Calculated properties

Within DFT (r2SCAN), TiNbAl₂ (I4̄m2) is found to have a titanium electric field gradient (Vzz) of -4.44 ×10²¹ V/m², an asymmetry parameter of the electric field gradient at Ti of 0.00, a size of the Ti NMR quadrupolar coupling CQ of 26.5 MHz, a frequency of the uppermost Ti NQR line of 5.69 MHz, a niobium electric field gradient (Vzz) of -11.2 ×10²¹ V/m² and an asymmetry parameter of the electric field gradient at Nb of 0.00.

ZrIrB₄ (Pbam) was studied in DFT (r2SCAN), where its zirconium electric field gradient (Vzz) equals -0.85 ×10²¹ V/m², its asymmetry parameter of the electric field gradient at Zr equals 0.01, its size of the Zr NMR quadrupolar coupling CQ equals 3.62 MHz and its frequency of the uppermost Zr NQR line equals 1.09 MHz.

SrMo₃(BO₃)₄ (P1) was studied in r²SCAN+U, where its strontium electric field gradient (Vzz) equals -5.57 ×10²¹ V/m², its asymmetry parameter of the electric field gradient at Sr equals 0.71, its size of the Sr NMR quadrupolar coupling CQ equals 41.1 MHz and its frequency of the uppermost Sr NQR line equals 6.56 MHz.

Within DFT (r2SCAN), Ta₂Ga (I4/mcm) is found to have a tantalum electric field gradient (Vzz) of 9.15 ×10²¹ V/m², an asymmetry parameter of the electric field gradient at Ta of 0.96, a size of the Ta NMR quadrupolar coupling CQ of 702 MHz, a frequency of the uppermost Ta NQR line of 135 MHz, a gallium electric field gradient (Vzz) of 6.94 ×10²¹ V/m² and an asymmetry parameter of the electric field gradient at Ga of 0.00.